DFT results

According to RPBE, CaSn$_{3}$ [Pm$\bar{3}$m] (compare: mixture) has an E$_{g}$ (RPBE) of 0.00 eV.